Computed values

(101) face of α-cristobalite (SiO$_2$) bearing 4.9 single silanols (≡Si–OH) per square nanometre, reaction O-Sn(iPr)(NMe2)2* + NH3 → O-Sn(iPr)(NH2)(NMe2)* + HNMe2 (co-reactant's ligand exchange; following O-H* + Sn(iPr)(NMe2)3 → O-Sn(iPr)(NMe2)2* + HNMe2; the grafted Sn is bonded to one O of the surface), calculated in a cell of 1.63 square nanometers | rev-vdW-DF2//r2SCAN+rVV10 (remark: not checked against measurements) | ΔE$_{ads}$ of the pre-reaction complex (negative when bound) -0.63 eV | overall reaction energy ΔE (isolated reactants → isolated products) 0.24 eV | reaction energy at the best site found, after byproduct desorption and relative to the separated reactants -0.06 eV | reaction energy ΔE$_r$ before product desorption, referenced to the separated reactants -0.25 eV | energy change on desorption of the product molecule (adsorbed → gas) 0.49 eV
H-Ge(100) surface (2×1, 1 H on each dimer atom), etch step (*Ge)2(*GeH)GeCl + H2O(g) → (*Ge)2GeCl(OH) + *GeH2 (H2O breaking the Ge-Ge dimer bond), computational cell spanning 1.28 nm² in the surface plane | RPBE//r2SCAN+rVV10 (remark: not checked against measurements) | ΔE$_{ads}$ prior to reaction (< 0 when bound) 0.00 eV | reaction energy from separated reactants to product 0.55 eV